First-principles data

GGA-PBEsol predicts that antiperovskite La3InN (Pm-3m) has an electronic DOS in a window of about ±0.2 eV centered on the Fermi energy of 0.521 states/eV per atom.
BLYP gives TaCaBa₂O₆ (C2/m) (-1% biaxial strain in the (001) plane) an electronic DOS in a window of about ±0.2 eV centered on the Fermi energy of 0.952 states/eV per atom.